gas-phase dissociation MeOCH2CH2OMe → CH3OCH2CH2OCH2 + H, parent molecule: 1,2-dimethoxyethane / CCSD(T)//ωB97X-D3(BJ) (remark: not checked against measurements) / bond dissociation energy at 0 K: 4.10 eV